Calculated properties

[transition-state theory on optB88-vdW//r2SCAN+rVV10 (no better than guessing on published processes)] bare Ru(0001) versus amorphous HfO2 with 6.7 OH per nm², initial uptake of tricarbonyl(trimethylenemethane)ruthenium after the inhibitor bis(dimethylamino)dimethylsilane (100 Pa; a layer with a one-molecule gap in each cell wherever it stays), precursor at 10 Pa (remark: r2SCAN+rVV10 missed its lab check on sticking probabilities; first steps on ideal surfaces, not a film's selectivity; one patch of a glass that a learned potential made; this approach missed its lab check on selectivity; uptake on HfO2 is rough; uptake on Ru(0001) may be too high): log10 of the ratio of the uptake rate on Ru(0001) to that on HfO2 at 150 °C = 12.2, log10 of the ratio of the uptake rate on Ru(0001) to that on HfO2 at 250 °C = 10.6, log10 of the ratio of the uptake rate on Ru(0001) to that on HfO2 at 350 °C = 9.5